DFT results

EAM (force field) gives bcc cobalt an E − E_hcp of 63.72 meV per atom.
PET-OMat-S (machine-learned potential) gives lanthanum (La) (Im3̄m) an E − E_hcp of 107.9 meV per atom.
DFT-LDA predicts that Cd (R-3m) (remark: doubtful: it includes the strain energy of another functional's geometry) has an E − E_hcp of 18.54 meV per atom.
DFT (PBEsol) gives hcp copper (started as P-3m1) (remark: doubtful: it includes the strain energy of another functional's geometry) an E − E_hcp of 0.040 meV per atom.
EAM (force field) gives Mg (R-3m) an E − E_hcp of 0.37 meV per atom.
WC predicts that body-centered cubic platinum (remark: doubtful: it includes the strain energy of another functional's geometry) has an E − E_hcp of 63.72 meV per atom.
PET-OMat-S (machine-learned potential) predicts that β-zirconium has an E − E_hcp of 95.65 meV per atom.
TPSS gives bcc iron (Im3̄m) (started as bcc) (remark: doubtful: it includes the strain energy of another functional's geometry) an E − E_hcp of -283.0 meV per atom.
GFN1-xTB (tight binding) gives beta-titanium an E − E_hcp of 132.7 meV per atom.
DFT (PBEsol) predicts that ruthenium (Ru) (Fm3̄m) (remark: doubtful: it includes the strain energy of another functional's geometry) has an E − E_hcp of 133.6 meV per atom.
GFN1-xTB (tight binding) predicts that bcc palladium has an E − E_hcp of 0.71 meV per atom.
GFN1-xTB (tight binding) gives 4H-silver (P6₃/mmc) (started as P63/mmc) an E − E_hcp of -1.76 meV per atom.